Computed values

Pd<sub>25</sub>Ge<sub>9</sub>(10-10) slab (space group P-3, #147); r2SCAN meta-GGA (remark: on the second side of (10−10), O next to Ge, H to Pd); ΔE‡_diss(H<sub>2</sub>O*, r²SCAN): 1.08 eV; r2SCAN E<sub>act</sub> for surface dissociation of H<sub>2</sub>O (gas-phase initial state): 0.62 eV; DFT-r2SCAN energy of side-by-side H<sub>2</sub>O dissociation products: -0.47 eV; transition-state energy E<sub>TS</sub> for dissociative adsorption of H<sub>2</sub>O (r²SCAN): 0.619 eV